When the reaction Si2Cl6(g) → Si2Cl5* + Cl* (dissociative adsorption) at neighbouring atoms of two dimers in one row (bare Si and bare Si) on otherwise H-passivated Si(001)-2×1 surface (2.36 nm² supercell) is calculated with r2SCAN+rVV10, the zero-point vibrational contribution to the activation energy out of the adsorbed precursor state is -0.01 eV, the ΔE_ZPE of the TS with respect to the separated reactants is 0.00 eV, the ΔZPE_ads before reaction is 0.02 eV and the ΔZPE of reaction (separated reactants → product) is 0.03 eV.
We ran PBEsol ΔSCF on r2SCAN+rVV10 geometries on a C atom (bonded to 3 H and C) of intact adsorbed BuSH on bare Ge(100), with buckled dimers (p(2×2)) (coverage 0.78 per nm²) (remark: not checked against measurements) and found that its core-level C 1s binding-energy shift (relative to C bonded to 3 H and C in gaseous BuSH) is -1.14 eV.
We ran harmonic transition-state theory on r2SCAN+rVV10//rev-vdW-DF2 on the reaction NH3* → NH2* + H* on Ir(111) precovered with 9.7 O per nm² (1.03 nm² cell) (remark: the same calculation in rev-vdW-DF2 missed its lab check on clean surfaces' barriers; the layer rearranges into a higher form than its reference, and a lower one may exist; the barrier may be too high, as the path starts above the reactants' lowest state; the search may have missed a lower arrangement of the layer) and found that its log10 of the forward rate coefficient in s⁻¹ at 200 °C is -6.0, its log10 of the forward rate coefficient in s⁻¹ at 300 °C is -2.7, its log10 of the forward rate coefficient in s⁻¹ at 400 °C is -0.4 and its log10 kb (s⁻¹ per site, unit coverages) at 300 °C is 9.4.
We ran r2SCAN+rVV10 on amorphous HfO₂ with a starting OH coverage of 6.7 nm⁻² and an adsorbed HCl loading of 6.7 nm⁻² (1.20 nm² supercell) (remark: a rebuilt layer, which a real surface needn't reach; from a provisional projection; one patch of a glass that a learned potential made) and found that its mean ICOHP per Cl-Hf bond, added Cl with 1 Hf neighbors is -2.91 eV and its mean Cl-Hf bond order (ICOBI) for added Cl bonded to 1 Hf is 0.46.
When an O atom (bonded to 4 In; 2.62 Å from the defect) at interstitial H (charge -1; as H on metal; nearest metals In at 1.9 Å, In at 1.9 Å, In at 3.1 Å, In at 3.3 Å and Zn at 3.4 Å) in In-Zn-O in the amorphous phase (In:Zn at. ratio 5:1) is calculated with DFT (r2SCAN) (remark: such values missed their lab check; a learned potential made the glass; usually not the lowest form at this charge), the C_Q(¹⁷O) is -2.01 MHz and the EFG asymmetry parameter η is 0.67.
We ran PBEsol on rescaled r2SCAN geometries (VASP) on Se on Si's site at the double Shockley stacking fault (6,2) on (0001) in SiC (space group P63mc) (4H polytype, Zhdanov numbers counted towards the Si face, charge 0) (remark: not checked against measurements; a lower structure may be missing) and found that its segregation energy E_seg from a cubic site in the bulk to the site nearest the stacking-fault plane (negative values indicate attraction) is 0.053 eV and its segregation energy (on the site near the fault that is lowest in r2SCAN, but not in this method, negative if bound, from the bulk's cubic site) is 0.069 eV.
We ran rev-vdW-DF2 on the surface reaction MoOCl₄* → MoCl₄* + O* on silicon-terminated tetragonal MoSi₂(112) precovered with 6.5 CH₃/nm² (supercell area of 1.24 nm²) (remark: this method missed its lab check on clean surfaces' barriers; the layer has a lower arrangement that the search missed; the saddle has no imaginary mode on a rigid slab; the surface itself rearranges; the layer rearranges into a higher form than its reference, and a lower one may exist; may include a further rebuilding of the surface; any barrier to entering the layer is left out) and found that its TS energy vs. gas-phase reactant is 0.05 eV.
When a complex of Cl on the Te site and P on the Te site (ClTe–PTe) in zinc blende CdTe (space group F4̄3m, cubic) (charge 0, atom: Cd with 1 P at 2.47 Å and 2 Te at 2.83 Å, 2.5 Å from the defect) is calculated with r2SCAN ΔSCF (remark: such values missed their lab check, which had only other elements), the ΔBE(Cd 3d) vs. defect-free bulk is 0.05 eV, the Cd 3d BE shift due to initial-state effects, relative to the perfect lattice is 0.00 eV and the core-hole screening component of the cadmium 3d XPS chemical shift vs. the defect-free crystal is 0.05 eV.